DFT results

Formula & Space group & Case & Functional & Result \\
\hline
ordered GaTe$_{0.5}$Se$_{0.5}$ & R3m, No. 160 & ε$_{biax}$ = -1.5% in the (0001) plane & MACE-MPA-0+D3(BJ) (machine-learned potential) & energy relative to the unstrained cell 3.226 meV/atom; mean in-plane stress, positive in tension -1.297 GPa \\
TiSnS3Se & P3m1 & on the lattice of HfSnS3Se & PBE+D3(BJ) & computed smallest direct gap 0.316 eV \\